Calculated properties

rhombohedral ordered PbSe0.375S0.125Te0.5 [R-3m] by PW91 -> electron band mass 0.13 m_0
rhombohedral ordered Sc0.5In0.5N [R-3m], neutral nitrogen monovacancy (V_N) (next to 6 In), 32-atom simulation cell by r2SCAN (remark: doubtful) -> calculated largest energy gap near the Fermi level 0.435 eV
rhombohedral InGaS3 [R32] by SevenNet-l3i5+D3(BJ) (machine-learned potential) -> G_Hill 20.99 GPa, aggregate Young's modulus Y (VRH) 58.17 GPa, elastic stiffness coefficient c11 132.3 GPa, elastic stiffness coefficient c12 83.87 GPa, elastic stiffness coefficient c13 53.35 GPa, elastic stiffness coefficient c33 123.6 GPa
B2 LuAu, (110) face, 20.0 Å slab by AM05 (remark: doubtful: it includes the strain energy of another functional's geometry) -> γ_surf 1.37 J m⁻²